First-principles data

Within r2SCAN with semicore states, an O atom (bonded to 1 In and 3 Zn at 1.97 to 2.18 Å) in amorphous InGaZnO4 of low density (5.24 g/cm³) (defect-free, quenched sample 8) (remark: such values missed their lab check; a learned potential made the glass) is found to have a ¹⁷O quadrupole coupling C_Q (eQV_zz/h) of 1.35 MHz.